Within strained cells' stresses (r²SCAN), CaPb2O3 (Pnma) is found to have an AMSET input longitudinal modulus of 52 GPa. orthorhombic lithium tantalum selenide LiTa2Se4 (Pnnm, #58) was studied in r²SCAN+rVV10, where its ΔH_f equals -1.1 eV/atom. La2MgTiO6 (P21/c) was studied in r2SCAN meta-GGA, where its ΔH_f equals -3.6 eV/atom. Within r²SCAN+rVV10, monoclinic Ag2CdSnSeS3 (Cm, #8) is found to have a ρ of 5.18 g/cm3, an E_hull (compound itself excluded from the hull) of 23 meV per atom and an E_coh of 3.30 eV/atom. monoclinic Sc5AsTe5 (C2/m, #12) was studied in Meep, on r²SCAN, where its WGP extinction ratio at 365 nm equals 23.7 dB and its WGP transmittance at 365 nm equals 67 %. Within r²SCAN+rVV10, CsNa2AsO4 (P21/m) is found to have an atomic volume of 17 Å³ per atom. The (010) surface of Cu2HgGeTe3S (Cm) was studied in r²SCAN+rVV10, where its E_surf equals 0.5 J m⁻². cubic yttrium indium oxide Y3In5O12 (Ia-3d, #230) was studied in G₀W₀@r²SCAN (with r²SCAN's spin-orbit coupling added), where its minimum vertical band gap from one-shot GW with spin-orbit coupling equals 3.89 eV and its calculated E_g,dir − E_g (G0W0+SOC) equals 0.00 eV. AgHg2BSe4 (I-42m) was studied in r²SCAN+rVV10, where its ΔH_f equals -0.2 eV/atom. ZnAlPSe (R3m) was studied in r²SCAN+rVV10, where its modulus of rigidity equals 41 GPa and its Young's modulus (Y) equals 104 GPa. a (110)-oriented orthorhombic copper gallium telluride Cu3GaTe4 surface (Pmn21, #31) was studied in r²SCAN+rVV10, where its E_surf equals 0.5 J m⁻². tetragonal nickel silicide Ni8Si (I4/mmm, #139) was studied in r²SCAN, quasi-harmonic to first order, where its mean linear thermal expansion coefficient at room temperature from r2SCAN equals 11.2 ppm/°C, its mean linear CTE (300–1000 K, r2SCAN) equals 12.1 ppm/°C, its thermodynamic Gruneisen parameter γ_th at room temperature from the r2SCAN meta-GGA equals 2.01 and its (∂P/∂T)_V at room temperature (r2SCAN) equals 7.38 MPa/K. Within HSE06 hybrid DFT, tetragonal AgIn2SbTe2 (I-4m2, #119) (temperature: 300) is found to have a κ_L along the highest-κ_L direction (BTE, HSE06, 300 K) of 3.58 W/(m·K), a HSE06-BTE average κ_lat at room temperature with no isotope scattering of 3.12 W/(m·K), a HSE06-BTE ratio of four-phonon to total scattering for heat-conducting modes at room temperature of 23.9 %, a phonon mean free path at 50% cumulative lattice thermal conductivity at room temperature (BTE, HSE06) of 83.7 nm, an a-axis lattice thermal conductivity at room temperature (BTE, HSE06) of 3.58 W/(m·K) and a lattice contribution to the thermal conductivity along b at room temperature (Boltzmann transport, HSE06 hybrid functional) of 3.58 W/(m·K). Within Boltzmann equation in r²SCAN+U, monoclinic CuMg(SO4)2 (P21/c, #14) is found to have a κ_C/(κ_P + κ_C) at room temperature (r2SCAN+U phonon BTE) of 10.14 % and a mean fractional linewidth ⟨Γ/ω⟩ at room temperature from the r2SCAN+U phonon Boltzmann equation of 2.00 %. Within r2SCAN meta-GGA, hexagonal indium zirconium nitride InZr4N3 (P63/mmc, #194) is found to have an atomic volume of 15 Å³ per atom. Within Boltzmann equation in PET-MAD, on a structure that the potential relaxed and DFT didn't, orthorhombic Ca2PF (Pnma, #62) (temperature: 300, grain: 20) is found to have an average phonon thermal conductivity at room temperature from Boltzmann transport with an ML potential of 3.54 W/(m·K), a κ_L along the highest-κ_L direction (BTE, MLIP, 300 K) of 4.26 W/(m·K), a smallest principal value of the MLIP-based BTE lattice thermal conductivity tensor at room temperature of 2.82 W/(m·K), a κ_L,max/κ_L,min at room temperature (MLIP, BTE) of 1.51, a Tr(κ_L)/3 of the isotope-pure crystal at room temperature from the phonon Boltzmann equation with an ML interatomic potential of 3.57 W/(m·K) and an avg. phonon linewidth/frequency (300 K, BTE, ML potential) of 2.04 %.